DFT results

Nb13W3 [Amm2, orthorhombic] was studied in r²SCAN, where its enthalpy of formation equals -0.01 eV/atom.
Within r²SCAN, TaCrSi [Pnma, orthorhombic] is found to have a total magnetic moment per atom of 0.00 μB per atom.
Within r2SCAN+U+rVV10, KLiVCl6 [C2, monoclinic] is found to have a μ_0M_s of 0.051 T.
Mn2GeS4 [Fd-3m] was studied in r²SCAN, where its S 3p-band center vs. E_F (occupied states) equals -3.45 eV.